DFT results

crystal, system, method, remark, result
polar orthorhombic (Pca21) ZrO2 with Sn on 6.25% of the cation sites, "stress-free, Zr30Sn2O64 SQS supercell, one configuration", hybrid DFT (HSE06), -, mean static permittivity (at fixed strain) 24.8; static permittivity along the long axis a (at fixed strain) 20.2; static permittivity along b (at fixed strain) 26.5; static permittivity along the polar axis c (at fixed strain) 27.7
the reaction RhCl(PF3)2* + BH2* → Rh(PF3)2* + BH2Cl* on Rh(211), -, rev-vdW-DF2, this method puts whole depositions too far uphill; a bond is so stretched that an adsorbate may be little more than its pieces, reaction energy (each species adsorbed separately) 0.12 eV